Calculated properties

## tetragonal AgCu2Al2 (space group P4/mbm, No. 127)
DFT-LDA results
remark: doubtful: it includes the strain energy of another functional's geometry
heat of formation: -0.13 eV/atom

## orthorhombic FeGeOSe (space group Pca21, No. 29), ultrathin sheet, 1 layer
BEEF-vdW results
remark: not the ground state
calculated band-gap energy: 0.00 eV

## cubic Cr4SnS8 (space group F-43m, No. 216), (001) slab, 5.0 Å film
HSE06 hybrid DFT results
IP: 5.93 eV

## tetragonal Pt3CuNiAl3 (space group I4mm, No. 107)
SOGGA11 results
remark: doubtful: it includes the strain energy of another functional's geometry
heat of formation: -0.53 eV/atom

## SiSn (space group Imm2), neutral Sn vacancy (site 3 of 5), 30-atom cell, Sn-rich
DFT-LDA results
remark: doubtful: it includes the strain energy of another functional's geometry
formation enthalpy: 2.22 eV

## rhombohedral Ti2SbTe2 (space group R-3m, No. 166)
HSEsol results
calculated band-gap energy: 0.00 eV

## tetragonal MgTl2SiTe4 (space group I-42m, No. 121)
HSE06 hybrid DFT results
cell volume per atom: 32.3 Å³/atom

## monoclinic Ba2Ir3O8 (space group C2/m, No. 12)
DFT (PBEsol) results
bulk modulus B: 122 GPa